We ran DFT (PBE) on Mn2AuNiSb2 (P-62m) (remark: doubtful: it includes the strain energy of another functional's geometry) and found that its formation enthalpy is 0.15 eV atom⁻¹.
When tetragonal GaBP₂ (P-4m2, no. 115) is calculated with MACE-MPA-0 (machine-learned potential), the formation enthalpy is -0.18 eV atom⁻¹.
We ran r2SCAN meta-GGA on trirutile magnesium tantalate (remark: doubtful: it includes the strain energy of another functional's geometry) and found that its formation enthalpy is -3.13 eV atom⁻¹.
When orthorhombic ordered Zr₀.₂₅Hf₀.₇₅Si (Pmmm, no. 47) is calculated with DFT (PBEsol), the formation enthalpy is -0.57 eV atom⁻¹.